Computed values

Formula & Space group & Functional & Result \\
\hline
CaMg$_{3}$Cu$_{2}$ & P6/mmm, no. 191 & DFT-r2SCAN & unscreened free-carrier plasma energy ħω_p 5.93 eV; minimum unscreened ħω_p over polarizations 5.19 eV; energy of the lowest-lying plasmon 10.47 eV; localized surface plasmon resonance quality factor −ε$_{1}$/ε$_{2}$ at 633 nm 2.0; solar energy absorption of an opaque layer 20 %; luminous transmittance T$_{lum}$ for a 10 nm thin film 41 % \\
KMnCl$_{3}$·2H$_{2}$O & P$\bar{1}$, no. 2 & r2SCAN+U shifted to the HSE06 gap & lowest photon energy with direct absorption coefficient α$_{dir}$ ≥ 1 μm⁻¹ 6.29 eV; calculated excess of the optical onset over the energy gap 1.20 eV; lowest photon energy with direct absorption coefficient α$_{dir}$ ≥ 10 μm⁻¹ 6.87 eV; 589 nm absorption coefficient due to k-conserving transitions 0.00 per μm; maximum theoretical PV efficiency for a 0.5-micrometer-thick absorber (direct absorption only) 0.0 % \\